Computed values

Compound, Symmetry, System, Method, Remark, Work function φ [eV]
Bi1 C1 Y3, P63/mmc, "(10-10) face, 5.8 Å thick", HSEsol, -, 3.6
Ta2Mn, I4/mmm, "(001) surface, 9.7 Å film", r2SCAN, -, 4.4
Hf2Pt3Pd, -, "(110) film, about 7 Å thick, with Ni for the outermost Pd", HSE06, -, 4.4
ordered W0.5Mo0.5, P4/nmm, "(100) face, 11.1 Å thick", PBEsol, -, 4.7
Co1 H6 K2 Mg1, P-3m1, "(11-20) face, 8.6 Å thick", SG4, -, 2.4
Ga1 Ni8 Pt2, C2/m, "(100) face, 12.3 Å thick", HSEsol, -, 4.7
Al3 Ga2 Zr1, C2/c, "(001) face, 7.8 Å thick", r2SCAN, -, 4.2
Fe1 Hf4 Pt1, P4/mcc, "(101) face, 4.2 Å thick", vdW-DF3-opt2, -, 4.0
C2 Ga1 Sb1 Sc4, P-6m2, "(11-20) face, 5.0 Å thick", r2SCAN+SOC, -, 3.5
Cr5 W1, C2/m, "(110) face, 11.0 Å thick", HSE12s, -, 4.1
Nb1 Ti1, P4/nmm, "(100) face, 13.0 Å thick", PBEsol, -, 3.6
VP4, -, "(001) film, about 8 Å thick, with Sb for the outermost P", PBEsol, -, 4.7
C1 Hf2 Ru6, Fm-3m, "(111) face, 4.6 Å thick", PBEsol, -, 4.8
Ge6 Mg1 Ni6, P6/mmm, "(10-11) face, 11.4 Å thick", HSE06, -, 3.9
Al1 Cu1 Pt2, I4/mmm, "(100) face, 8.0 Å thick", HSE06, -, 4.8
SrCuMnSe3, P21/m, "(010) surface, 3.9 Å film", BEEF-vdW, -, 4.9
Al2 Cu5 Si1, I4/mmm, "(100) face, 5.6 Å thick", r2SCAN+D4, -, 4.6
Ga6 Ir4 Y1, I-42m, "(001) face, 9.2 Å thick", HSE06, -, 4.6
B1 Nb1 V1, I4/mmm, "(100) face, 9.9 Å thick", LDA, -, 4.2
Au1 Mg4 Pt1 Rh2, R-3m, "(10-10) face, 6.4 Å thick", HSE06, -, 4.0
Al1 Cr4 Te8, F-43m, "(001) face, 11.1 Å thick", HSE06, doubtful: this k-mesh is coarse for a metal, 5.5
CuSe2, P63/mmc, "(11-20) surface, 9.5 Å film", PBEsol, -, 5.1
Cu2 Hf1, P6/mmm, "(11-20) face, 12.7 Å thick", HSE03, -, 4.2
Ba1 Co1 O2, P3121, "(10-10) face, 16.4 Å thick", GAM, -, 2.6
Cd2 Th1, P6/mmm, "(11-20) face, 7.5 Å thick", BEEF-vdW, -, 4.1
Nb5Al3, I4/mcm, "(101) surface, 11.3 Å film", PBEsol, -, 4.2
Bi1 Y1 Zr1, I4/mmm, "(100) face, 4.3 Å thick", PBEsol, -, 3.6
Cu3 Ga2 Y1, P63/mmc, "(10-10) face, 3.5 Å thick", HSE06, doubtful, 4.0
TiV2Se6, C2/m, "sheet, 1 layer", HSE06+D3(BJ), -, 5.8
Sc3PtNi2, P4/mmm, "(110) surface, 9.0 Å film", PBEsol, -, 3.6
Al4 Pt1 Si1, R-3m, "(10-10) face, 3.7 Å thick", HSE06, -, 4.6
C2 Hf3 N1, P-3m1, "(10-10) face, 11.2 Å thick", LDA, -, 4.5